According to RPBE, RuSi (Pm-3m) (under a constant hydrostatic tension of 2 GPa, in shear on (110) along [001], other stresses relaxed, stress and strain counted from the hydrostatic state) (remark: past the first instability in r2SCAN) has a true shear stress (at 14% shear strain) of 10.1 GPa, a true shear stress (at 17.5% shear strain) of 11.9 GPa, a true shear stress (at 21% shear strain) of 13.0 GPa, a true shear stress (at 24.5% shear strain) of 13.5 GPa, a true shear stress (at 28% shear strain) of 13.7 GPa and a true shear stress (at 31.5% shear strain) of 13.7 GPa.
According to GGA-PBEsol, SrF2 (Fm-3m) (fluorite-type structure, in shear on (111) along [11-2], other stresses relaxed) has a true shear stress (at 21% shear strain) of 7.58 GPa.
According to r²SCAN, TiO2 (P42/mnm) (rutile-type structure, in shear on (001) along [010], other stresses relaxed) (remark: past the first instability in r2SCAN) has a true shear stress (at 24.5% shear strain) of 29.3 GPa, a true shear stress (at 28% shear strain) of 32.7 GPa, a true shear stress (at 31.5% shear strain) of 34.9 GPa and a true shear stress (at 33.2% shear strain) of 34.4 GPa.
At the r²SCAN level, Nb (Im-3m) (in shear on (110) along [1-10], other stresses relaxed) (remark: past the first instability in r2SCAN) shows a true shear stress (at 22.8% shear strain) of 8.81 GPa and a true shear stress (at 24.5% shear strain) of 8.51 GPa.
At the GGA-PBEsol level, HfC (Fm-3m) (in shear on (001) along [110], other stresses relaxed) shows a true shear stress (at 1.4% shear strain) of 2.40 GPa, a true shear stress (at 3.5% shear strain) of 6.01 GPa, a true shear stress (at 7% shear strain) of 11.9 GPa, a true shear stress (at 10.5% shear strain) of 17.3 GPa, a true shear stress (at 14% shear strain) of 22.2 GPa and a true shear stress (at 17.5% shear strain) of 26.2 GPa.
According to RPBE, MgF2 (P4_2/mnm) (rutile-type structure, in shear on (001) along [010], other stresses relaxed) has a true shear stress (at 1.4% shear strain) of 0.68 GPa, a true shear stress (at 3.5% shear strain) of 1.69 GPa, a true shear stress (at 7% shear strain) of 3.37 GPa, a true shear stress (at 10.5% shear strain) of 5.02 GPa, a true shear stress (at 14% shear strain) of 6.60 GPa and a true shear stress (at 17.5% shear strain) of 8.13 GPa.
At the GGA-PBEsol level, TaN (P-62m) (ε-phase structure, in shear on (01-10) along [2-1-10], other stresses relaxed) shows a true shear stress (at 21% shear strain) of 30.7 GPa, a true shear stress (at 24.5% shear strain) of 33.2 GPa, a true shear stress (at 26.2% shear strain) of 33.1 GPa and a true shear stress (at 28% shear strain) of 29.3 GPa.
According to RPBE, Ga2O3 (R-3c) (corundum-type structure, in shear on (0001) along [2-1-10], other stresses relaxed) has a true shear stress (at 1.4% shear strain) of 0.85 GPa, a true shear stress (at 3.5% shear strain) of 2.09 GPa, a true shear stress (at 7% shear strain) of 4.01 GPa, a true shear stress (at 10.5% shear strain) of 5.50 GPa, a true shear stress (at 12.2% shear strain) of 5.96 GPa and a true shear stress (at 13.2% shear strain) of 6.05 GPa.
According to r²SCAN, Al3Sc (Pm-3m) (L12 structure, under a constant hydrostatic pressure of 8 GPa, in shear on (111) along [11-2], other stresses relaxed, stress and strain counted from the hydrostatic state) has a true shear stress (at 19.5% shear strain) of 9.07 GPa, a true shear stress (at 21% shear strain) of 9.02 GPa, a true shear stress (at 21.9% shear strain) of 8.83 GPa, a true shear stress (at 22.8% shear strain) of 8.52 GPa and a true shear stress (at 24.5% shear strain) of 7.59 GPa.
At the RPBE level, CoSi2 (Fm-3m) (fluorite-type structure, in shear on (110) along [1-10], other stresses relaxed) (remark: past the first instability in r2SCAN) shows a true shear stress (at 42% shear strain) of 22.0 GPa, a true shear stress (at 45.5% shear strain) of 23.5 GPa, a true shear stress (at 49% shear strain) of 24.1 GPa, a true shear stress (at 52.5% shear strain) of 24.0 GPa and a true shear stress (at 56% shear strain) of 22.8 GPa.
At the GGA-PBEsol level, NiAl (Pm-3m) (under a constant hydrostatic pressure of 4 GPa, in shear on (110) along [001], other stresses relaxed, stress and strain counted from the hydrostatic state) shows a true shear stress (at 1.4% shear strain) of 1.87 GPa, a true shear stress (at 3.5% shear strain) of 4.65 GPa, a true shear stress (at 7% shear strain) of 9.04 GPa, a true shear stress (at 10.5% shear strain) of 12.8 GPa, a true shear stress (at 14% shear strain) of 15.6 GPa and a true shear stress (at 17.5% shear strain) of 17.5 GPa.
At the RPBE level, WC (P-6m2) (WC-type structure, under a constant hydrostatic pressure of 8 GPa, in shear on (0001) along [1-100], other stresses relaxed, stress and strain counted from the hydrostatic state) shows a true shear stress (at 1.4% shear strain) of 4.35 GPa, a true shear stress (at 3.5% shear strain) of 10.8 GPa, a true shear stress (at 7% shear strain) of 21.0 GPa, a true shear stress (at 10.5% shear strain) of 29.7 GPa, a true shear stress (at 12.2% shear strain) of 32.9 GPa and a true shear stress (at 14% shear strain) of 35.2 GPa.